First-principles data

Calculations on the point defect Mg$_\text{Pr}^{×}$ in C15 Mg$_{2}$Pr (24-atom simulation cell) with DFT (r2SCAN) yield a largest spin moment on one atom of 2.496 μB.
With DFT-PBE, we obtain for TaNbBi$_{2}$ [Imm2] a lattice constant a of 3.802 Å, a lattice constant b of 3.879 Å, a lattice constant c of 12.59 Å, a density of 12.38 g/cm³, a mean distance to the nearest neighbour of 2.883 Å and a shortest distance between two atoms of 2.882 Å.
Calculations on ScInO$_{3}$(0001) [R-3] (t$_{film}$ = 9.6 Å) with DFT-PBEsol yield a theoretical band gap of 2.96 eV.
Calculations on the point defect V$_\text{Si}^{×}$ in α-quartz silica [P3$_{1}$21] (27-atom simulation cell) with HSE06@PBE yield a theoretical widest gap near the Fermi level of 4.032 eV, a theoretical gap between filled and empty levels of 1.073 eV, a net spin moment of the cell of 4 μB and a largest spin moment on one atom of 0.577 μB. When undoped SiO2 (quartz, P3121) is measured, the band gap is 9.0 eV (approximate).
Calculations on MgZnSe$_{2}$(11-20) [R3m] (t$_{film}$ = 6.1 Å) with DFT (LDA) yield a surface energy of 0.56 J/m2.
With optB86b-vdW, we obtain for a neutral Si interstitial in open-framework Si (Si24) [Cmcm] (36-atom cell, from the pure elements) (remark: doubtful: it includes the strain energy of another functional's geometry) a defect formation energy of 2.23 eV.
Calculations on B11 TiCu(110) (t$_{film}$ = 6.6 Å) with DFT-PBE yield a density of states within about 0.2 eV of the Fermi level of 1.021 states/eV per atom.
Calculations on the (100) surface of AgCuS [Cmcm] (7.8 Å film) with revPBE+D3(BJ) yield an ionization energy of 5.35 eV.
With DFT-PBEsol, we obtain for MgZnO$_{2}$ [R-3m] (biaxially strained by -1.5% in the (0001) plane ({111} in cubic notation)) a lattice constant a of 2.962 Å and a lattice constant c of 14.74 Å.
With DFT-PBE, we obtain for the point defect Hf$_\text{Zr}$ in zirconium monosulfide [Pmmn] (25% Hf-doped, under +1% (100) epitaxial strain) a density of states within about 0.4 eV of the Fermi level of 0.595 states/eV per atom.
With DFT-PBE, we obtain for Nowotny–Juza lithium zinc phosphide(110) (t$_{film}$ = 10.2 Å) an ionization energy of 4.15 eV.
With vdW-DF-C09, we obtain for the point defect V$_\text{Al}^{×}$ in HAlO$_{2}$ [Cmc2$_{1}$] (32 atoms per supercell, pure elements as reference) (remark: doubtful: it includes the strain energy of another functional's geometry) a defect formation energy of 12.70 eV.
Calculations on orthorhombic magnesium silicon nitride(100) (t$_{film}$ = 10.6 Å) with DFT-PBE yield a surface energy of 1.84 J/m2.
With r2SCAN+D3(BJ), we obtain for a 2D slab of WMoS$_{2}$Te$_{2}$ [Cm] (3 monolayers) a mean electron mass of 0.47 m_e.
With PET-OMat-S (machine-learned potential), we obtain for IrNiGeSi [Pmn2$_{1}$] a bulk modulus of 165 GPa.
Calculations on HgZnSe$_{2}$ [P3m1] with hybrid DFT (HSE06) yield a theoretical widest gap near the Fermi level of 0.624 eV and a theoretical gap between filled and empty levels of 0.624 eV.
With SevenNet-0 (machine-learned potential), we obtain for ZrPtGe(110) [F-43m] (t$_{film}$ = 8.7 Å) a surface energy of 1.28 J/m2.
With MEAM (force field), we obtain for Co$_{3}$Pd [Imm2] a volume of 12.4 Å³/atom.
With DFT (r2SCAN), we obtain for the point defect In$_\text{Sn}$ in SnGe [F-43m] (substituted fraction x = 1/16) a substitution energy of 0.16 eV.
With revPBE+D3(BJ), we obtain for InBP$_{2}$ [R3m] a density of states within about 0.4 eV of the Fermi level of 0.091 states/eV per atom.
Calculations on the As_P defect in Cs2TiPCl [P-6m2] (1 in 7) with DFT (r2SCAN) yield a lattice constant a of 4.319 Å, a lattice constant c of 11.64 Å, a mean distance from the doped site to its 3 nearest neighbours of 2.583 Å and a change in volume per atom of 0.944 %.
Calculations on the (101) surface of CsMn2P2 [I4/mmm] (10.9 Å film) with DFT (LDA) yield a net moment of 0.83 μB/atom.
With DFT-PBE, we obtain for half-Heusler LuPtBi(110) (t$_{film}$ = 9.2 Å) (remark: doubtful: the gap is so narrow that the bands may be crossed or inverted) a theoretical smallest direct gap of 0.222 eV.
Calculations on Mg2BrCl3 [C2/m] with PBE+D3(BJ) yield a lattice constant a of 12.09 Å, a lattice constant b of 7.340 Å, a lattice constant c of 8.645 Å, a density of 2.768 g/cm³, a mean distance to the nearest neighbour of 2.533 Å and a β of the conventional cell of 132.7 °.